Relaxed structures from a DFT study of a free-standing 0.45 nm diameter [001] nanowire of TiSi2 (Cmcm); 4 atoms per repeat

They can include metastable forms, forms that only their symmetry keeps from distorting, and reference structures, such as a clean host or a free molecule. Many lattices were held, and may come from another functional.

A wire (3 Si and 1 Ti atoms), relaxed in PBEsol:
4
Lattice="3.5661 0 0 0 14.7 0 0 -7.35 12.7306" pbc="T F F"
Ti 2.675 3.675 4.866
Si 0.892 3.675 6.478
Si 2.675 2.264 7.059
Si 2.675 5.086 7.059

A wire (3 Si and 1 Ti atoms), relaxed in r2SCAN:
4
Lattice="3.5661 0 0 0 14.7 0 0 -7.35 12.7306" pbc="T F F"
Ti 2.675 3.675 4.844
Si 0.891 3.675 6.474
Si 2.675 2.284 7.071
Si 2.675 5.066 7.072

A wire (3 Si and 1 Ti atoms, net moment 2 μB), relaxed in r2SCAN:
4
Lattice="3.5661 0 0 0 14.7 0 0 -7.35 12.7306" pbc="T F F"
Ti 2.674 3.681 4.611
Si 0.891 3.67 6.271
Si 2.675 2.455 7.293
Si 2.675 4.894 7.286
